formula & case & method & remark & free-surface segregation energy from an interstitial site in bulk CuAl2 (negative if bound) (solute on the CuAl2 fracture surface) [eV] \\
\hline
interstitial F at the coincidence interface of Al-terminated θ-CuAl2(001) with Ti(0001) & one solute atom per 1.08 nm², matched at 3:15 surface cells, rotated by 15°, Ti strained by 0.1% and -3.6% & DFT-r2SCAN & not checked against measurements; an idealized interface, with no sites tried inside the Ti; the partner has distorted; may depend strongly on the coverage; the host has moments that may be an artifact; the interface was relaxed in a higher electronic state; the conductor would break within itself first; the fracture surfaces are metastable & -1.76 \\